First-principles data

vdW-DF-cx gives Ti [P6/mmm] (+1.2% uniaxial strain along [1-100]) (remark: doubtful: the average over energy may be far from the value at the Fermi level itself, and can even change the other way) a density of states within about 0.2 eV of the Fermi level of 1.016 states/eV per atom.